Calculated properties

sodium bismuth double tungstate in I-4, no. 82 / r²SCAN / lattice thermal conductivity in its best direction at 300 K by the Boltzmann equation in r2SCAN 1.35 W/(m K)
CaSiTeO6 in P312, no. 149, temperature: 300 / r²SCAN / lattice thermal conductivity in its best direction at 300 K by the Boltzmann equation in r2SCAN 17.11 W/(m K) / mean lattice thermal conductivity with one isotope of each element at 300 K by the Boltzmann equation in r2SCAN 13.72 W/(m K) / share of the heat-carrying phonons' scattering that is by four-phonon collisions at 300 K by the Boltzmann equation in r2SCAN 3.0 % / free path beyond which half of the heat is carried at 300 K by the Boltzmann equation in r2SCAN 46.0 nm / lattice thermal conductivity along a at 300 K by the Boltzmann equation in r2SCAN 17.11 W/(m K) / lattice thermal conductivity along b at 300 K by the Boltzmann equation in r2SCAN 17.11 W/(m K)